First-principles data

We ran PBEsol on a slab cut parallel to the (0001) plane of Y₃Co₂ (roughly 12 angstroms thick) and found that its lattice parameter along the a axis is 4.578 Å, its mean distance to the closest neighbouring atom is 2.744 Å and its thickness between the outermost atoms is 9.622 Å. We ran r2SCAN on Ge₂Si (P2₁, monoclinic) and found that its lattice parameter along the a axis is 5.841 Å, its b is 7.009 Å and its c-axis lattice parameter is 5.853 Å. We ran HSE06 on lithium replacing copper (Li_Cu) in CuAl₇ (P4/mmm, tetragonal) (1/4 substitution) (remark: doubtful: it includes the strain energy of another functional's geometry) and found that its energy of substitution is -0.14 eV. When Ga4Se3STe2 (Cm) is calculated with r2SCAN, the formation energy from the elements is -0.64 eV per atom. We ran SG4 on the (110) surface of Ta4MoVC6 (C2/m) (8.8 Å film) (remark: doubtful: it includes the strain energy of another functional's geometry) and found that its γ_surf is 2.67 J m-2. We ran MS2 on Sr₂Zn₃Al (P6̄m2, hexagonal) and found that its DOS within ~0.4 eV of E_F is 0.645 states/eV per atom. We ran MS-B86bl on ordered In₀.₃₇₅Ga₀.₆₂₅P (Pmm2, orthorhombic) and found that its calculated maximum gap around the Fermi energy is 1.437 eV and its calculated energy gap between occupied and unoccupied states is 1.437 eV. When a slab cut parallel to the (001) plane of MgRhZn (thickness ≈ 14 Å, indices referred to the ordered cell, Cd substituted for the outermost Mg) is calculated with rev-vdW-DF2, the vacuum work function is 4.46 eV. We ran PBEsol on a (101̄0) slab of AgAlO₂ (P6₃/mmc, hexagonal) (7.5 Å thin film) and found that its E_vac − E_CBM is 4.06 eV. We ran HSE06 on a neutral indium-site vacancy (V_In) (8-fold site) in Mg₇In₂Ga (P3m1, trigonal) (relative to the pure elements, supercell of 40 atoms) (remark: doubtful: it includes the strain energy of another functional's geometry) and found that its defect formation energy is 1.08 eV. When a (110) slab of BaPtPdAl₂ (Cmme, orthorhombic) (8.9 Å thin film) is calculated with r2SCAN, the mean distance to the closest neighbouring atom is 2.646 Å, the geometric slab thickness excluding atomic radii is 7.115 Å and the shortest interatomic distance is 2.458 Å. When a (010) slab of Mg₃Se₂Te (Cc, monoclinic) (6.5 Å thin film) is calculated with MGGAC, the calculated E_g (direct) is 3.489 eV. We ran r2SCAN on tungsten replacing titanium (W_Ti) in alpha-TiCr₂ (1/8 substitution) and found that its lattice parameter along the a axis is 6.813 Å, its mean dopant–neighbour distance over the 16 closest atoms is 2.853 Å and its change in cell volume per atom is -0.451 %. When a (010) slab of Fe₆PdNi₅ (Cmmm, orthorhombic) (10.6 Å thin film) is calculated with HSE12s (remark: doubtful: it includes the strain energy of another functional's geometry), the γ_surf is 1.40 J m-2. We ran r2SCAN on a neutral Bi interstitial in Sc10Ga3Bi3 (P-62m) (32-atom cell) and found that its maximum displacement of a host atom from its unrelaxed position is 3.501 Å. When a (010) slab of YSbS₃ (P2₁/m, monoclinic) (12.2 Å thin film) is calculated with vdW-DF3-opt1, the calculated energy band gap is 1.42 eV.